Computed values

CsNb$_3$O$_{10}$Ra$_2$ in #123 | r²SCAN shifted to the HSE06 gap | n$_∞$ 2.08 | optical permittivity ε$_{opt}$ 4.33 | 589 nm refractive index 2.14 | birefringence in the long-wavelength limit 0.011 | optical anisotropy Δn (589 nm) 0.004 | Abbe value 24